Calculated properties

Crystal; Space group; Case; Functional; Remark; Result
OH adlayer on the Al/Cu-terminated (101) surface of θ-CuAl2; -; 1.41 nm² cell; optB88-vdW//rev-vdW-DF2; "not checked against measurements; the surface itself rearranges; at best metastable in rev-vdW-DF2; may be far too high, as forms that rebuild the surface were set aside"; mean reaction energy per adsorbate for forming the adlayer from H2O(g) and H2(g), at 12.1 nm⁻² -1.40 eV
bare monoclinic HfO2(001); -; "N atom (in H7NSi3; bonded to 3 Si) of reacted trisilylamine (split into H8NSi3 (on Hf and O) and H (on Hf)), coverage 0.95 per nm²"; PBEsol ΔSCF on r²SCAN+rVV10 geometries; "not checked against measurements; the surface is metastable, as it has a lower form; other products may be lower"; EB(N 1s) − EB(N 1s of N bonded to 3 Si in gas-phase SiH3(NSi2H6)) -0.81 eV
MoSi2 (molybdenum disilicide); No. 139; substitutional Si on the Mo site at a stacking fault on the (110) plane, with a shift of 1/4[1-11]; r2SCAN; -; "Bader charge of Si far from the fault -0.02 e; relaxation volume Ω_rel in the bulk-like region distant from the fault 3.2 Å^3"
amorphous In-Ga oxide (In:Ga = 2:1); -; O atom (of those within 4 Å) whose 1s level changes most at an O vacancy (charge +2); r²SCAN ΔSCF; "not checked against measurements; a learned potential made the glass; without the cell's charged background, about 0.2 eV higher per unit of positive charge; some sites aren't minima in HSE06; some sites include a lasting rearrangement of the glass"; "site-averaged oxygen 1s core-electron binding energy shift (ΔCEBE) for the 6 sites bonded to 3 indium and 1 gallium atoms, relative to the oxygen mean in the defect-free film 0.13 eV; site-averaged oxygen 1s core-electron binding energy shift (ΔCEBE) for the 4 sites bonded to 1 indium and 2 gallium atoms, relative to the oxygen mean in the defect-free film 0.65 eV"
HfO2:Be (Pca2₁, 3.12% cation-site substitution, 1.56% of O sites vacant for charge balance); -; (111) film at -2% biaxial strain, one quasi-random Hf31BeO63 cell, single domain, axis 1 the long one and 3 along the polarization as counted from fluorite; LDA; not checked against measurements; piezoelectric strain coefficient d33,f of a clamped thin film, normal to the film plane -2.15 pm/V
Ru(0001), with a quarter layer of O in hcp hollows (2×2); -; "etch step *Ru + *OH + HF(g) → *Ru-F + H2O(g) (HF turning OH into H2O; once the site has reacted with 1 HF), 1.01 nm² cell"; RPBE//r²SCAN+rVV10; "not checked against measurements; other bonds change too"; reaction energy ΔE = E(separated products) − E(separated reactants), best site found 0.09 eV
HfCp(NMe2)3 adsorbed on hydroxylated monoclinic ZrO2(-111), with 4.5 bridging OH per nm²; -; coverage 0.75 per nm², intact; r²SCAN+rVV10; "partly dissociated, with a bond stretched by over 18%; at best metastable, as a reacted form is lower in r2SCAN+rVV10; a bond of the surface opens"; vacuum level shift ΔE_vac due to adsorption 0.21 eV
the aqueous reaction Si(NH2)(SiH3)2(NHSiH3) + H3PO4 → SiH3(NH2) + Si(NH2)(SiH3)2(OP(O)(OH)2); -; undissociated molecules at 1 mol/L in pure water, no explicit solvent; DLPNO-CCSD(T)/CBS//B3LYP-D4 plus ωB97M-V/SMD solvation; checked against only a few measurements; free-energy change ΔG from reactants to products at 25 °C -43.4 kJ mol⁻¹